{"formula": "a-InGaZnO (In:Ga:Zn = 2:1:3)", "case": "O atom (bonded to 1 In and 3 Zn; 3.32 Å from the defect) at an O vacancy (charge 0; the missing O was bonded to 2 In and 1 Zn; nearest metals In at 1.7 Å, In at 2.2 Å, Zn at 2.4 Å, In at 3.0 Å and In at 3.1 Å)", "xc": "HSE06 on r2SCAN geometries", "remark": "such values missed their lab check; a learned potential made the glass", "¹⁷O quadrupolar coupling constant C_Q [MHz]": -1.82}
{"formula": "amorphous Ga-Zn oxide (Ga:Zn = 1:1)", "case": "O atom (bonded to 2 Ga and 1 Zn; 3.21 Å from the defect) at interstitial H (charge -1; as a hydroxyl; nearest metals Ga at 2.4 Å, Ga at 2.6 Å, Zn at 2.7 Å, Ga at 2.8 Å and Ga at 2.8 Å)", "xc": "LAK on r2SCAN geometries", "remark": "such values missed their lab check; a learned potential made the glass; metals trap two of the electrons", "¹⁷O quadrupolar coupling constant C_Q [MHz]": 5.46}
{"formula": "amorphous In-Ga-Zn oxide (In:Ga:Zn = 2:3:1)", "case": "O atom (bonded to 3 In and 1 Zn; 2.78 Å from the defect) at an O vacancy (charge +2; the missing O was bonded to 2 In, 1 Ga and 1 Zn; nearest metals In at 2.3 Å, In at 2.6 Å, Zn at 2.7 Å, Ga at 2.7 Å and In at 3.4 Å)", "xc": "DFT-r2SCAN", "remark": "such values missed their lab check; a learned potential made the glass", "¹⁷O quadrupolar coupling constant C_Q [MHz]": -4.57, "EFG tensor asymmetry": 0.61}
{"formula": "amorphous Ga-Zn oxide (Ga:Zn = 1:2)", "case": "O atom (bonded to 2 Ga and 1 Zn; 3.05 Å from the defect) at interstitial H (charge +1; as a hydroxyl; nearest metals Ga at 2.3 Å, Zn at 2.4 Å, Ga at 2.4 Å, Ga at 2.6 Å and Zn at 2.7 Å)", "xc": "DFT-r2SCAN", "remark": "such values missed their lab check; a learned potential made the glass; the sign means little, as η is near 1", "¹⁷O quadrupolar coupling constant C_Q [MHz]": 5.07, "EFG tensor asymmetry": 0.99}